Computed values

adsorbate-free amorphous Al₂O₃, one impact of a neutral 15 eV Ar atom, incident along the normal, aimed at a point 0.1 Å from the highest atom, which is O, on a line that passes 0.10 Å from O at the top and 1.49 Å from Al 0.5 Å below the top, slab at 0 K, depths below the host's highest atom, negative above it | r2SCAN molecular dynamics (remark: the total energy wasn't well conserved; one trajectory, not a mean; a learned potential made the glass) | Ek(slab) after 1.3 fs: 0.00 eV | Ek(slab) after 8.9 fs: 0.00 eV | Ek(slab) after 16.7 fs: 0.11 eV | Ek(slab) after 23.8 fs: 2.25 eV | Ek(slab) after 27.8 fs: 5.33 eV | Ek(slab) after 56.1 fs: 6.94 eV